First-principles data

With DFT (r2SCAN), we obtain for the (11-20) surface of SiO2 (space group P3121) (α-quartz structure, 17.2 Å slab, relaxed in the 1×1 cell, a corrugated cut whose sides interlock by 1.41 Å, with O outermost on both sides, on one of the slab's two faces, for the outermost O atom) (remark: may depend on the slab's thickness; the slab may have begun to change phase, so it may depend on the thickness; the clean faces are a reconstruction, which may need heat to form) a shorter of the 2 distinct O–Si nearest-neighbour distances of 1.67 Å and a shortest O-Si interatomic distance, higher of 2 distinct values of 1.671 Å.